Calculated properties

In-Ga-Zn oxide (amorphous, 1:3:2 metal atomic ratio), O atom (neighbours Ga at 1.83 Å (which has 4 O), Zn at 2.03 Å (4 O), Zn at 2.06 Å (4 O), In at 2.30 Å (6 O)), defect-free, quenched sample 5, 1 eV broadening, energy scale calibrated to ZnO's measured peak; LAK with a full core hole on r2SCAN geometries (remark: such values missed their lab check; a learned potential made the glass); onset of the O K-edge absorption (where the cross-section reaches 0.25 Mb): 532.43 eV; centroid of the O K-edge absorption (over 528 to 548 eV): 538.26 eV; peak energy of the O K-edge absorption (1st of 3 peaks): 534.9 eV; peak energy of the O K-edge absorption (2nd of 3 peaks): 539.4 eV; peak energy of the O K-edge absorption (3rd of 3 peaks): 544.6 eV
amorphous SnO2 network, reaction Sn-O + H2O → Sn-OH + H-O of one molecule with one Sn-O bond, mean over 3 typical bonds; PBE0-D3(BJ) on r2SCAN+rVV10 geometries (remark: the same calculation in r2SCAN+rVV10 missed its lab check on reaction energies; a learned potential made the glass; the search is unsure in glasses with a metal; many such bonds gave no path; at some sites the attacked bond doesn't fully break; at some sites it includes a lasting rearrangement of the glass); reaction energy (from the free gas and the empty glass, negative if favourable): 0.70 eV
HF-modified H:Si(100)-(2×1) (5.1 added HF/nm², originally one H per dimer atom), recoil ejection of H from the surface, kick along the outward normal to the H atom, which has 1 H-Si bond to the surface and is outermost, 1.18 nm² cell at 0 K; DFT (r2SCAN) (remark: Bader's method divides the host's own bonds unreliably); mean Bader charge of the Si bonded to it (before the kick): 2.02 e
cadmium(II) selenide (F-43m, No. 216), in shear on (111) along [11-2], other stresses relaxed; DFT (r2SCAN); strain normal to the plane (at 42% shear strain): -3.8 %; strain normal to the plane (at 45.5% shear strain): -4.2 %; strain normal to the plane (at 47.2% shear strain): -4.4 %; strain normal to the plane (at 49% shear strain): -4.6 %
clean m-HfO2(-111), etch step *HfCl + HCl(g) → *HfCl-Cl + H (on 1 O), where Cl is shared with Hf (HCl splitting its H-Cl bond; once the site has reacted with 1 HCl), 1.31 nm² cell; HSE06-D3(BJ)//r2SCAN+rVV10 (remark: not checked against measurements); adsorption energy before reaction (negative if bound): -0.77 eV
short-circuited TiN(111)/Hf0.5Zr0.5O2(001)/TiN(111) capacitor with a polar Pca2_1 film and Ti-terminated electrodes, 8 cation planes thick, ordered alloy, rock-salt TiN strained to fit the film, abrupt single-domain model, polarization counted from cubic fluorite, with La in place of all the outermost cations and 1/2 O removed for each outermost cation at its top interface; PBEsol with a finer k-mesh on r2SCAN+rVV10 geometries (remark: not checked against measurements); energy difference between the polarities (polarized up minus down): -0.23 J/m²
hexagonal lanthanum(III) oxide (P-3m1, No. 164), defect pair of Ge incorporated on the La sublattice and N incorporated on the O sublattice, charge +3, spin 1/2, on the O site with 4 La at a mean 2.39 Å, about C1 symmetry, nucleus: O with 5 La at 2.42 to 2.99 Å, 3.08 Å from the atom with the most spin; hybrid DFT (HSE06); isotropic ¹⁷O hyperfine coupling a: -6.43 MHz; axial ¹⁷O hyperfine coupling b (A∥ = a + 2b): -4.47 MHz; quadrupole coupling eQVzz/h of ¹⁷O: 0.98 MHz; field-gradient asymmetry η: 0.30; net spin on the atom (in its Voronoi cell): 0.026 electrons; net s spin on the atom (in its PAW sphere): 0.001 electrons
β-Si3N4(0001) with 6.0 Cl and 6.0 NH per nm², etch step (*N)2(*NH)SiCl + HF(g) + H2O(g) → (*N)2(*NH)SiF + HCl(g) + H2O(g) (HF replacing Cl, with H2O as the proton's relay), 1.50 nm² cell; r2SCAN+rVV10 (remark: so low a frequency is only rough); lower bound on the transition state's imaginary frequency: 155 cm-1